At the PBEsol level, Sc segregated to a substitutional site at the Σ5 (210)[001] STGB in fcc Cu (boundary area 0.14 nm² per scandium atom, laterally clamped tension normal to the boundary at 0 K, bicrystal with 30 sites, least width 3.6 Å, boundary spacing 12 Å, clean bicrystal length as gauge length, tension counted positive) shows a normal stress (at 0% strain) of -2.9 GPa, a normal stress (at 3% strain) of 3.4 GPa, a normal stress (at 6% strain) of 8.7 GPa, a normal stress (at 9% strain) of 11.4 GPa, a normal stress (at 12% strain) of 12.5 GPa and a normal stress (at 15% strain) of 12.7 GPa.
According to PBEsol, the Σ5 (310)[001] symmetric tilt grain boundary in CsCl-type NiAl (loading along the GB normal at 0 K, no Poisson relaxation, 112-site bicrystal cell, narrowest dimension 5.7 Å, GB separation 13 Å, cutoff 450 eV, strain from clean bicrystal length L_0, σ > 0 in tension) has a normal stress (at 0% strain) of 0.1 GPa, a normal stress (at 3% strain) of 6.6 GPa, a normal stress (at 6% strain) of 11.6 GPa, a normal stress (at 9% strain) of 15.6 GPa, a normal stress (at 12% strain) of 18.9 GPa and a normal stress (at 15% strain) of 20.9 GPa.